DFT results

Formula & Symmetry & Case & Functional & Remark & Result \\
\hline
AlBaCu$_2$ & R3m, No. 160 & in the unit cell of BaMgCu$_2$ & r2SCAN & - & electronic density of states near the Fermi level (within about 0.2 eV) 0.672 states/eV per atom; ⟨v$_F$⟩ 4.727 10⁵ m/s; direction-averaged ω$_p$ 4.839 eV; in-plane Drude plasma frequency 5.712 eV; bare c-axis plasma frequency ω$_p$,c 2.234 eV; ⟨ρλ⟩ (orientational average) 14.47 10⁻¹⁶ Ω m² \\
AsB$_4$N$_3$ & P3m1, No. 156 & - & HSE06 & - & electronic density of states near the Fermi level (within about 0.2 eV) 0.135 states/eV per atom \\
W2TiSiC4 & P3m1 & +2% biaxial strain in the (0001) plane & LDA & - & electronic density of states near the Fermi level (within about 0.2 eV) 0.495 states/eV per atom \\
NaCl-type cadmium(II) selenide & - & at p = 0.5 GPa & SCAN & doubtful: the average over energy may be far from the value at the Fermi level itself, and can even change the other way & electronic density of states near the Fermi level (within about 0.2 eV) 0.210 states/eV per atom; ⟨v$_F$⟩ 3.358 10⁵ m/s \\
MoV$_6$ & R$\bar{3}$, No. 148 & biaxial ε$_∥$ = +3%, (0001) plane & BEEF-vdW & - & electronic density of states near the Fermi level (within about 0.2 eV) 1.558 states/eV per atom; elastic strain energy 13.04 meV atom⁻¹; avg. in-plane stress (+ = tension) 4.941 GPa \\
Al$_3$CoCuNi & P3m1, No. 156 & biaxial ε$_∥$ = +1.6%, (11$\bar{2}$0) plane & r2SCAN & - & electronic density of states near the Fermi level (within about 0.2 eV) 0.392 states/eV per atom; direction-averaged ω$_p$ 4.871 eV; ⟨ρλ⟩ (orientational average) 12.62 10⁻¹⁶ Ω m²; elastic strain energy 6.281 meV atom⁻¹; avg. in-plane stress (+ = tension) 5.027 GPa \\
C$_4$Ti$_2$VW & R3m, No. 160 & - & HSE06 & - & electronic density of states near the Fermi level (within about 0.2 eV) 0.322 states/eV per atom \\
Au$_2$Sn & P4/nmm, No. 129 & - & LDA & - & electronic density of states near the Fermi level (within about 0.2 eV) 0.324 states/eV per atom \\